Within RPBE, diffusion of the interstitial H along the Σ11 (113)[1-10] symmetric tilt grain boundary in fluorite NiSi2 (remark: not checked against measurements) is found to have a segregation energy referenced to the identical defect in bulk NiSi2 (negative values favor segregation) of -1.11 eV.